Calculated properties

Co(0001) covered by a full monolayer of H in fcc hollows, compared with amorphous SiO2 at 4.1 OH nm⁻², initial uptake of tricarbonyl(trimethylenemethane)ruthenium with no inhibitor, precursor partial pressure 10 Pa
functional: transition-state theory on r²SCAN+rVV10 (no better than guessing on published processes)
remark: this method missed its lab check on sticking probabilities; first steps on ideal surfaces, not a film's selectivity; one patch of a glass that a learned potential made; the limits are for a further step that takes 1 s or no time; the reference surface relaxed to a lower form; the slab has a lower form; this approach missed its lab check on selectivity; uptake on H-covered Co may be too low
lower limit of the log₁₀ uptake-rate ratio, H-covered Co to SiO2, at 250 °C: -13.1
lower limit of the log₁₀ uptake-rate ratio, H-covered Co to SiO2, at 350 °C: -12.3
upper limit of log10 of the uptake rate on H-covered Co over that on SiO2 at 250 °C: -11.6
upper limit of log10 of the uptake rate on H-covered Co over that on SiO2 at 350 °C: -7.3